Simulation summary

Within DFT (r2SCAN), an O atom (bonded to 2 In and 1 Zn; 3.93 Å from the defect) at interstitial H (charge -1; as H on metal; nearest metals Zn at 1.5 Å, Zn at 1.9 Å, Zn at 2.3 Å, In at 2.7 Å and Zn at 3.3 Å) in a-InGaZnO (In:Ga:Zn = 2:1:2) (remark: not checked against measurements; a learned potential made the glass; usually not the lowest form at this charge; includes a lasting rearrangement of the glass; without the cell's charged background, about 0.2 eV higher per unit of positive charge; with the core hole its sign may differ) is found to have an initial-state O 1s binding-energy shift (relative to its element's mean in the defect-free film) of -0.59 eV and an initial-state O 1s binding-energy shift (relative to the same atom without the defect) of -0.05 eV. An O atom (bonded to 2 In and 1 Ga; 2.53 Å from the defect) at interstitial H (charge -1; as a hydroxyl; nearest metals Ga at 2.5 Å, In at 2.7 Å, In at 3.0 Å, In at 3.0 Å and In at 3.3 Å) in amorphous In-Ga-Zn oxide (In:Ga:Zn = 3:1:1) was studied in DFT (r2SCAN) (remark: not checked against measurements; a learned potential made the glass; it may ionize in a larger cell; metals trap two of the electrons, and in HSE06 such forms are almost never as stable as charge +1; includes a lasting rearrangement of the glass; without the cell's charged background, about 0.2 eV higher per unit of positive charge; with the core hole its sign may differ), where its initial-state O 1s binding-energy shift (relative to its element's mean in the defect-free film) equals -0.61 eV and its initial-state O 1s binding-energy shift (relative to the same atom without the defect) equals -0.40 eV. Within DFT (r2SCAN), an O atom (bonded to 2 In and 1 Ga; 1.51 Å from the defect) at an O vacancy holding two H (charge +2; as one H on metal and a hydroxyl; the missing O was bonded to 2 In and 1 Zn; nearest metals In at 2.0 Å, In at 2.3 Å, Zn at 2.7 Å, Ga at 3.4 Å and Ga at 3.6 Å) in non-crystalline InGaZnO<sub>4</sub> (remark: not checked against measurements; a learned potential made the glass; the structure isn't a minimum in HSE06; without the cell's charged background, about 0.2 eV higher per unit of positive charge; with the core hole its sign may differ) is found to have an initial-state O 1s binding-energy shift (relative to its element's mean in the defect-free film) of 0.02 eV and an initial-state O 1s binding-energy shift (relative to the same atom without the defect) of 0.66 eV. An O atom (bonded to 1 In, 1 Ga and 1 Zn; 2.02 Å from the defect) at an O vacancy (charge +2; the missing O was bonded to 1 In, 1 Ga and 2 Zn; nearest metals Zn at 2.0 Å, Zn at 2.3 Å, In at 2.6 Å, Ga at 2.6 Å and In at 3.3 Å) in a-InGaZnO (In:Ga:Zn = 3:1:2) was studied in DFT (r2SCAN) (remark: not checked against measurements; a learned potential made the glass; without the cell's charged background, about 0.2 eV higher per unit of positive charge; with the core hole its sign may differ), where its initial-state O 1s binding-energy shift (relative to its element's mean in the defect-free film) equals 0.29 eV and its initial-state O 1s binding-energy shift (relative to the same atom without the defect) equals 0.42 eV. Within DFT (r2SCAN), an O atom (neighbours In at 2.08 Å (which has 4 O), In at 2.20 Å (5 O), In at 2.22 Å (5 O), In at 2.23 Å (5 O); 2.3 Å from the defect) at an O vacancy (charge 0; the missing O was bonded to 3 In; nearest metals In at 1.7 Å, In at 1.9 Å, In at 2.3 Å, In at 3.1 Å and Ga at 3.3 Å) in a-InGaZnO (In:Ga:Zn = 2:1:1) (remark: not checked against measurements; a learned potential made the glass; with the core hole its sign may differ) is found to have an initial-state O 1s binding-energy shift (relative to its element's mean in the defect-free film) of 0.24 eV and an initial-state O 1s binding-energy shift (relative to the same atom without the defect) of 0.55 eV. Within DFT (r2SCAN), an O atom (bonded to 4 Zn; 3.68 Å from the defect) at an O vacancy holding two H (charge +2; as one H on metal and a hydroxyl; the missing O was bonded to 2 In and 2 Zn; nearest metals Zn at 1.8 Å, Zn at 2.3 Å, In at 2.5 Å, In at 2.6 Å and Zn at 2.8 Å) in amorphous indium-zinc oxide (1:3 In:Zn) (remark: not checked against measurements; a learned potential made the glass; without the cell's charged background, about 0.2 eV higher per unit of positive charge; with the core hole its sign may differ) is found to have an initial-state O 1s binding-energy shift (relative to its element's mean in the defect-free film) of 0.23 eV and an initial-state O 1s binding-energy shift (relative to the same atom without the defect) of 0.06 eV. Within DFT (r2SCAN), an O atom (bonded to 1 Ga and 2 Zn; 3.35 Å from the defect) at interstitial H (charge +1; as a hydroxyl; nearest metals Ga at 2.5 Å, Zn at 2.6 Å, In at 2.8 Å, In at 2.8 Å and In at 3.0 Å) in amorphous In-Ga-Zn oxide (In:Ga:Zn = 2:2:1) (remark: not checked against measurements; a learned potential made the glass; without the cell's charged background, about 0.2 eV higher per unit of positive charge; with the core hole its sign may differ) is found to have an initial-state O 1s binding-energy shift (relative to its element's mean in the defect-free film) of 0.28 eV and an initial-state O 1s binding-energy shift (relative to the same atom without the defect) of 0.36 eV. An O atom (bonded to 2 In and 2 Zn; 3.00 Å from the defect) at an O vacancy holding two H (charge +2; as one H on metal and a hydroxyl; the missing O was bonded to 1 In, 1 Ga and 2 Zn; nearest metals In at 2.0 Å, Zn at 2.2 Å, Zn at 2.4 Å, Ga at 2.6 Å and Zn at 3.5 Å) in a-InGaZnO (In:Ga:Zn = 1:1:2) was studied in DFT (r2SCAN) (remark: not checked against measurements; a learned potential made the glass; includes a lasting rearrangement of the glass; without the cell's charged background, about 0.2 eV higher per unit of positive charge; with the core hole its sign may differ), where its initial-state O 1s binding-energy shift (relative to its element's mean in the defect-free film) equals 0.49 eV and its initial-state O 1s binding-energy shift (relative to the same atom without the defect) equals -0.01 eV. Within DFT (r2SCAN), an O atom (bonded to 3 Ga; 3.01 Å from the defect) at an O vacancy (charge +2; the missing O was bonded to 3 Ga; nearest metals Ga at 2.4 Å, Ga at 2.4 Å, Ga at 3.0 Å, Ga at 3.2 Å and Ga at 3.5 Å) in non-crystalline Ga<sub>2</sub>O<sub>3</sub> (remark: not checked against measurements; a learned potential made the glass; includes a lasting rearrangement of the glass; without the cell's charged background, about 0.2 eV higher per unit of positive charge; with the core hole its sign may differ) is found to have an initial-state O 1s binding-energy shift (relative to its element's mean in the defect-free film) of 0.14 eV and an initial-state O 1s binding-energy shift (relative to the same atom without the defect) of 0.13 eV. An O atom (bonded to 4 In; 3.63 Å from the defect) at interstitial H (charge +1; as a hydroxyl; nearest metals In at 2.7 Å, In at 2.7 Å, In at 2.8 Å, In at 3.1 Å and In at 3.3 Å) in amorphous In2O3 was studied in DFT (r2SCAN) (remark: not checked against measurements; a learned potential made the glass; includes a lasting rearrangement of the glass; without the cell's charged background, about 0.2 eV higher per unit of positive charge; with the core hole its sign may differ), where its initial-state O 1s binding-energy shift (relative to its element's mean in the defect-free film) equals -0.24 eV and its initial-state O 1s binding-energy shift (relative to the same atom without the defect) equals -0.03 eV. An O atom (bonded to 2 Ga and 2 Zn; 3.82 Å from the defect) at interstitial H (charge -1; as H on metal; nearest metals Zn at 1.7 Å, Zn at 1.7 Å, Zn at 2.4 Å, Zn at 3.1 Å and In at 3.1 Å) in a-InGaZnO (In:Ga:Zn = 1:3:2) was studied in DFT (r2SCAN) (remark: not checked against measurements; a learned potential made the glass; usually not the lowest form at this charge; without the cell's charged background, about 0.2 eV higher per unit of positive charge; with the core hole its sign may differ), where its initial-state O 1s binding-energy shift (relative to its element's mean in the defect-free film) equals 0.73 eV and its initial-state O 1s binding-energy shift (relative to the same atom without the defect) equals 0.14 eV. An O atom (bonded to 2 In and 1 Ga; to 3 In and 1 Ga without the defect; 3.48 Å from the defect) at an O vacancy (charge +2; the missing O was bonded to 2 In and 2 Zn; nearest metals In at 2.0 Å, Zn at 2.4 Å, In at 2.7 Å, Zn at 2.8 Å and In at 3.4 Å) in a-InGaZnO (In:Ga:Zn = 4:1:1) was studied in DFT (r2SCAN) (remark: not checked against measurements; a learned potential made the glass; includes a lasting rearrangement of the glass; without the cell's charged background, about 0.2 eV higher per unit of positive charge; with the core hole its sign may differ), where its initial-state O 1s binding-energy shift (relative to its element's mean in the defect-free film) equals -0.43 eV and its initial-state O 1s binding-energy shift (relative to the same atom without the defect) equals -0.76 eV. An O atom (bonded to 3 In and 1 Zn; 3.16 Å from the defect) at an O vacancy (charge 0; the missing O was bonded to 1 In and 3 Zn; nearest metals In at 1.5 Å, Zn at 1.5 Å, Zn at 2.4 Å, Zn at 2.9 Å and In at 3.5 Å) in a-InGaZnO (In:Ga:Zn = 5:1:6) was studied in DFT (r2SCAN) (remark: not checked against measurements; a learned potential made the glass; it may ionize in a larger cell; with the core hole its sign may differ), where its initial-state O 1s binding-energy shift (relative to its element's mean in the defect-free film) equals 0.38 eV and its initial-state O 1s binding-energy shift (relative to the same atom without the defect) equals -0.03 eV. Within DFT (r2SCAN), an O atom (bonded to 3 In and 1 Ga; 2.98 Å from the defect) at interstitial H (charge -1; as H on metal; nearest metals Ga at 1.7 Å, In at 2.0 Å, Ga at 3.3 Å, In at 3.3 Å and In at 3.4 Å) in amorphous indium-gallium oxide (1:1 In:Ga) (remark: not checked against measurements; a learned potential made the glass; usually not the lowest form at this charge; without the cell's charged background, about 0.2 eV higher per unit of positive charge; with the core hole its sign may differ) is found to have an initial-state O 1s binding-energy shift (relative to its element's mean in the defect-free film) of 0.45 eV and an initial-state O 1s binding-energy shift (relative to the same atom without the defect) of -0.20 eV. Within DFT (r2SCAN), an O atom (bonded to 3 In and 1 Zn; 2.96 Å from the defect) at interstitial H (charge -1; as H on metal; nearest metals Zn at 1.6 Å, In at 2.1 Å, In at 2.3 Å, Zn at 2.6 Å and Zn at 3.1 Å) in amorphous indium-zinc oxide (1:1 In:Zn) (remark: not checked against measurements; a learned potential made the glass; usually not the lowest form at this charge; includes a lasting rearrangement of the glass; without the cell's charged background, about 0.2 eV higher per unit of positive charge; with the core hole its sign may differ) is found to have an initial-state O 1s binding-energy shift (relative to its element's mean in the defect-free film) of 0.45 eV and an initial-state O 1s binding-energy shift (relative to the same atom without the defect) of 0.04 eV. Within DFT (r2SCAN), an O atom (bonded to 2 In and 1 Ga; 3.23 Å from the defect) at interstitial H (charge -1; as H on metal; nearest metals In at 1.8 Å, In at 2.6 Å, In at 3.2 Å, In at 3.4 Å and Ga at 3.4 Å) in a-InGaZnO (In:Ga:Zn = 1:2:1) (remark: not checked against measurements; a learned potential made the glass; usually not the lowest form at this charge; without the cell's charged background, about 0.2 eV higher per unit of positive charge; with the core hole its sign may differ) is found to have an initial-state O 1s binding-energy shift (relative to its element's mean in the defect-free film) of 0.17 eV and an initial-state O 1s binding-energy shift (relative to the same atom without the defect) of -0.31 eV.